We ran r²SCAN on IrTa (#62) and found that its resistivity at 300 K is 52.7 μΩ cm. We ran r²SCAN on InAgZr2 (#25) and found that its resistivity at 300 K is 50.0 μΩ cm. When TaZr5C2N4 (#187) is calculated with GGA-PBEsol, the resistivity at 300 K is 24.1 μΩ cm. When RuLa (#221) is calculated with GGA-PBEsol, the resistivity at 300 K is 45.3 μΩ cm. When MgZrAuAg (F-43m) is calculated with r²SCAN, the resistivity at 300 K is 25.9 μΩ cm. We ran GGA-PBEsol on Zn2PdMo (#123) and found that its resistivity at 300 K is 14.9 μΩ cm. When IrRuO4 (#65) is calculated with GGA-PBEsol, the resistivity at 300 K is 12.4 μΩ cm. When Hf4AsN2S (P-6m2) (on the lattice of Hf4AuN2S) is calculated with GGA-PBEsol, the resistivity at 300 K is 34.8 μΩ cm.